DFT results

compound & symmetry & method & mean atomic volume [Å³/atom] \\
\hline
KRbCdZn2Se4 & Cm & r2SCAN & 26.8 \\
monoclinic Mg$_{4}$S$_{3}$Se$_{2}$Zn & No. 8 & MACE-MPA-0 (machine-learned potential) & 24.1 \\
rhombohedral C$_{3}$TaTiW & No. 146 & r2SCAN+SOC & 10.9 \\
tetragonal BiTi$_{2}$ & No. 139 & PBEsol & 19.7 \\